Within HSE06 ΔSCF on r²SCAN+rVV10 geometries, an N atom (in C4H12NSi; bonded to 2 C and Si) of the adsorbed product of the step Si-H* + SiH2(NEt2)2 → Si-SiH2(NEt2)* + HNEt2 on (2×1)-reconstructed Si(100) surface with each dimer atom capped by one H (surface coverage 0.85 nm⁻²) (remark: not checked against measurements; the product may have lower forms) is found to have a core-level N 1s binding-energy shift (relative to N bonded to 2 C and Si in gaseous SiH2(NEt2)2) of -0.77 eV.
A silicon–nitrogen divacancy in β-Si3N4 (charge -1, on the N site with 3 Si at 1.73 Å and the N site with 3 Si at 1.73 to 1.74 Å, atom: N with 2 Si at 1.63 Å, 1.8 Å from the defect) was studied in HSE06 ΔSCF on r²SCAN geometries (remark: such values missed their lab check), where its N 1s core-level shift relative to the same site in the perfect crystal equals -3.07 eV and its N 1s XPS chemical shift vs. the mean of all nitrogen sites in the defect-free crystal equals -2.97 eV.
A vacancy of Al next to interstitial H in wurtzite AlN [P63mc] (charge -2, atom: N with 3 Al at 1.79 to 1.80 Å, 2.1 Å from the defect) was studied in PBEsol ΔSCF on r²SCAN geometries (remark: such values missed their lab check), where its change in nitrogen 1s binding energy from its perfect-crystal value equals -2.44 eV.
An N atom (in N2; bonded to N) of reacted N2O (split into N2 (on Mo) and O (on Mo)) on Mo(110) surface with a 1/2 ML (2×1) oxygen overlayer in threefold sites (surface coverage 0.89 nm⁻²) was studied in RPBE ΔSCF on r²SCAN+rVV10 geometries (remark: not checked against measurements; other products may be lower), where its core-level N 1s binding-energy shift (relative to N bonded to N and O in gaseous N2O, after adding the adsorbate-free surface's work function) equals -8.45 eV.